Q: What does DFT-PBEsol give for ordered CsMgP0.5Sb0.5 (#99) (remark: doubtful)?
A: The mean electronic relative permittivity is 7.614, the mean lattice thermal conductivity at 300 K is 1.621 W/(m K), the lattice thermal conductivity across the c axis at 300 K is 2.142 W/(m K), the lattice thermal conductivity along the c axis at 300 K is 0.580 W/(m K), the mean lattice thermal conductivity at 300 K with a single isotope of each element is 1.636 W/(m K) and the long-wavelength refractive index (mean over directions) is 2.759.

Q: What does r2SCAN+D3(BJ)-ATM give for y-yttrium pyrosilicate?
A: The mean electronic relative permittivity is 3.106 and the long-wavelength refractive index (mean over directions) is 1.762.
Measurements on Y2Si2O7 (phase not stated) find a refractive index of 1.738 (at 589 nm, middle principal value).